DFT results

r2SCAN+rVV10 gives polar orthorhombic (Pca21) HfO₂ with Fe on 18.8% of the cation sites and compensating vacancies on 4.69% of the O sites (no applied stress, one SQS realization with cell contents Hf₂₆Fe₆O₆₁) a mean Bader charge on Fe atoms of 1.86 e, a mean Bader charge on Hf atoms of 2.72 e and a mean Bader charge on O atoms of -1.34 e.